Simulation summary

Formula & Space group & Case & Functional & Remark & Result \\
\hline
Al2Pd4YCa & No. 187 & - & r2SCAN & - & density of states N(E) averaged over approximately EF ± 0.2 eV 0.479 states/eV per atom \\
FeAsSiO & No. 99 & - & r2SCAN & not the ground state; doubtful: the run may have ended in a false, metastable or unconverged electronic or spin state & density of states N(E) averaged over approximately EF ± 0.2 eV 0.703 states/eV per atom \\
CuNiZrSi2 & No. 119 & [100] axis strained uniaxially by -2.4% & LDA & - & density of states N(E) averaged over approximately EF ± 0.2 eV 0.287 states/eV per atom; strain energy per atom 4.959 meV per atom; uniaxial stress (+ tensile, − compressive) -4.874 GPa \\
InScLiCa & No. 216 & - & MS2 & - & density of states N(E) averaged over approximately EF ± 0.2 eV 0.669 states/eV per atom; mean Fermi velocity ⟨vF⟩ 3.358 10⁵ m/s \\
SrCuAs & P63/mmc & - & TM & - & density of states N(E) averaged over approximately EF ± 0.2 eV 0.105 states/eV per atom \\
delafossite PdCoO2 & R-3m & -0.8% biaxial strain in the (10-10) plane & r2SCAN+SOC & - & density of states N(E) averaged over approximately EF ± 0.2 eV 0.117 states/eV per atom; strain energy per atom 2.024 meV per atom; average in-plane normal stress (+ tensile, − compressive) -4.068 GPa \\
Ru3AlTa & No. 63 & - & optB88-vdW & - & density of states N(E) averaged over approximately EF ± 0.2 eV 0.645 states/eV per atom \\
4H-Ag & P63/mmc & +1.2% uniaxial strain along [11-20] & LDA & - & density of states N(E) averaged over approximately EF ± 0.2 eV 0.267 states/eV per atom; mean Fermi velocity ⟨vF⟩ 13.62 10⁵ m/s; strain energy per atom 0.765 meV per atom; uniaxial stress (+ tensile, − compressive) 1.292 GPa \\
IrTi5 & No. 65 & - & LDA & - & density of states N(E) averaged over approximately EF ± 0.2 eV 1.390 states/eV per atom \\
Sn2Cu5Au & No. 139 & - & r2SCAN+SOC & - & density of states N(E) averaged over approximately EF ± 0.2 eV 0.294 states/eV per atom \\
HfZr2Pd & P4/mmm & - & HSE06 & - & density of states N(E) averaged over approximately EF ± 0.2 eV 0.752 states/eV per atom; mean Fermi velocity ⟨vF⟩ 3.773 10⁵ m/s \\
Ir5Pt & Cmmm & - & r2SCAN+SOC & - & density of states N(E) averaged over approximately EF ± 0.2 eV 0.963 states/eV per atom \\
HfTiB4 & P6/mmm & - & AM05 & - & density of states N(E) averaged over approximately EF ± 0.2 eV 0.134 states/eV per atom \\
CuCoHfSi2 & No. 119 & - & AM05 & - & density of states N(E) averaged over approximately EF ± 0.2 eV 0.649 states/eV per atom \\
Zr4AgAl3 & Pmmm & - & TPSS & - & density of states N(E) averaged over approximately EF ± 0.2 eV 0.792 states/eV per atom \\
WO2 & Fm-3m & at 10 GPa & PBEsol & - & density of states N(E) averaged over approximately EF ± 0.2 eV 1.348 states/eV per atom; mean Fermi velocity ⟨vF⟩ 2.183 10⁵ m/s; Voigt–Reuss–Hill shear modulus 32.09 GPa; isotropic Young's modulus in the Voigt–Reuss–Hill (VRH) scheme 93.59 GPa; C11 378.6 GPa; C12 369.0 GPa \\
BaLa2Pt & R3m & on the lattice of BaLa2Co & PBEsol & - & density of states N(E) averaged over approximately EF ± 0.2 eV 1.287 states/eV per atom; mean Fermi velocity ⟨vF⟩ 2.116 10⁵ m/s \\
ScPd6Sb & P4/mmm & - & optB88-vdW & - & density of states N(E) averaged over approximately EF ± 0.2 eV 0.353 states/eV per atom \\
ordered BaZn0.5Cd0.5 & No. 123 & - & HSE06 & - & density of states N(E) averaged over approximately EF ± 0.2 eV 0.679 states/eV per atom; mean Fermi velocity ⟨vF⟩ 6.258 10⁵ m/s; Voigt–Reuss–Hill shear modulus 13.54 GPa; isotropic Young's modulus in the Voigt–Reuss–Hill (VRH) scheme 33.09 GPa; C11 40.22 GPa; C12 6.04 GPa \\
In2BiSbTe6 & No. 6 & - & LDA & - & density of states N(E) averaged over approximately EF ± 0.2 eV 0.153 states/eV per atom \\
Hf2TiC3 & I4/mmm & - & vdW-DF-cx & - & density of states N(E) averaged over approximately EF ± 0.2 eV 0.140 states/eV per atom \\
PbPt3 & No. 221 & at the lattice parameters of Pt3Al & vdW-DF2 & - & density of states N(E) averaged over approximately EF ± 0.2 eV 0.285 states/eV per atom; mean Fermi velocity ⟨vF⟩ 3.061 10⁵ m/s \\
CaRh2GaSi & I4mm & at 5 GPa & optB88-vdW & - & density of states N(E) averaged over approximately EF ± 0.2 eV 0.417 states/eV per atom \\
Ru2TbB2 & No. 139 & - & PBEsol & - & density of states N(E) averaged over approximately EF ± 0.2 eV 1.658 states/eV per atom; spin polarization near EF -65.21 %; maximum local spin moment 5.954 μB \\
CdRh5 & No. 123 & [110] axis strained uniaxially by +1.2% & r2SCAN & - & density of states N(E) averaged over approximately EF ± 0.2 eV 1.280 states/eV per atom; strain energy per atom 1.634 meV per atom; uniaxial stress (+ tensile, − compressive) 2.916 GPa \\
CuRh2Hf3 & No. 123 & at the lattice parameters of Hf3Co2Cu & optB86b-vdW & - & density of states N(E) averaged over approximately EF ± 0.2 eV 0.764 states/eV per atom \\
Zn3Cu2Ca & No. 191 & - & HISS & - & density of states N(E) averaged over approximately EF ± 0.2 eV 0.341 states/eV per atom \\
NiV & Pm-3m & - & r2SCAN & - & density of states N(E) averaged over approximately EF ± 0.2 eV 1.139 states/eV per atom; mean Fermi velocity ⟨vF⟩ 2.936 10⁵ m/s; spin polarization near EF 8.30 %; maximum local spin moment 1.591 μB \\
TaZnAg & P4/nmm & - & r2SCAN & - & density of states N(E) averaged over approximately EF ± 0.2 eV 0.530 states/eV per atom; Drude plasma energy ħω_p averaged over directions 5.209 eV; ab-plane unscreened plasma frequency 5.855 eV; c-axis Drude plasma frequency 3.583 eV; orientationally averaged ρλ figure of merit 11.26 10⁻¹⁶ Ω m²; ρ0λ within the basal plane 9.051 10⁻¹⁶ Ω m² \\
CdSe & No. 225 & -1% biaxial strain parallel to (001) & MS-B86bl & - & density of states N(E) averaged over approximately EF ± 0.2 eV 0.247 states/eV per atom; mean Fermi velocity ⟨vF⟩ 3.597 10⁵ m/s; strain energy per atom 2.063 meV per atom; average in-plane normal stress (+ tensile, − compressive) -1.222 GPa \\
CuIr2W & No. 139 & - & HSE06 & - & density of states N(E) averaged over approximately EF ± 0.2 eV 0.326 states/eV per atom; mean Fermi velocity ⟨vF⟩ 7.589 10⁵ m/s \\
Ni2FeMn3 & No. 123 & +3% biaxial strain parallel to (110) & BLYP & doubtful: the cells may be in different spin or electronic states, so their differences needn't come from the stated change & density of states N(E) averaged over approximately EF ± 0.2 eV 1.103 states/eV per atom; spin polarization near EF -9.84 %; maximum local spin moment 3.496 μB \\